DFT results

| formula | space group | system | expt. | functional | remark | electron effective mass [m0] |
|---|---|---|---|---|---|---|
| orthorhombic HgBe$_3$S$_2$Se$_2$ | Pmm2, No. 25 | +1% (010) biaxial strain | - | r2SCAN+SOC | - | 0.29 |
| kochkarite (PbBi$_4$Te$_7$) | - | [11$\bar{2}$0] axis strained uniaxially by +2.4% | PbBi4Te7 (P-3m1): electron mass = 0.29 m_e (effective carrier mass, strongly degenerate n-type, plasma edge reflectivity) | PBE+D3(BJ) | doubtful: the gap is so narrow that the bands may be inverted | 0.11 |
| tetragonal LaYGa$_2$O$_6$ | P4/mmm, No. 123 | - | - | DFT (PBEsol) | - | 0.52 |
| cubic Li$_3$TaSe$_2$Te$_2$ | F$\bar{4}$3m, No. 216 | - | - | DFT (r2SCAN) | doubtful | 1.62 |